Calculated properties

a learned potential, on a structure that the potential relaxed and DFT didn't predicts that Pb3Bi4O3 in P2_1/m, No. 11 has a V_MLIP (MLIP-relaxed geometry, not DFT-relaxed) of 26.57 Å³/atom, a ΔEf with both energy and relaxation from an ML potential instead of DFT of -0.622 eV per atom and a MLIP energy above competing phases (MLIP-relaxed structure, no DFT relaxation) of 57 meV/atom.
a learned potential, on a structure that the potential relaxed and DFT didn't predicts that Lu7Y2Pd4Cu2 in I4/mmm has a V_MLIP (MLIP-relaxed geometry, not DFT-relaxed) of 21.85 Å³/atom, a ΔEf with both energy and relaxation from an ML potential instead of DFT of -0.576 eV per atom and a MLIP energy above competing phases (MLIP-relaxed structure, no DFT relaxation) of 21 meV/atom.
a learned potential, on a structure that the potential relaxed and DFT didn't gives Ca2MgMoN4 in P3_121, No. 152 a V_MLIP (MLIP-relaxed geometry, not DFT-relaxed) of 15.05 Å³/atom, a ΔEf with both energy and relaxation from an ML potential instead of DFT of -0.936 eV per atom and a MLIP energy above competing phases (MLIP-relaxed structure, no DFT relaxation) of 26 meV/atom.
a learned potential, on a structure that the potential relaxed and DFT didn't predicts that Li2PtP in P6_3/mmc, No. 194 has a V_MLIP (MLIP-relaxed geometry, not DFT-relaxed) of 14.07 Å³/atom, a ΔEf with both energy and relaxation from an ML potential instead of DFT of -0.693 eV per atom and a MLIP energy above competing phases (MLIP-relaxed structure, no DFT relaxation) of 39 meV/atom.